Within PBEsol, Ti2NbMo3 in Amm2 (remark: without LO-TO splitting) is found to have a highest-frequency Γ mode without LO–TO splitting of 281 cm-1. Within PET-OMat-S (machine-learned potential), Sr2AuIn3 in Cm (remark: without LO-TO splitting) is found to have a highest-frequency Γ mode without LO–TO splitting of 141 cm-1.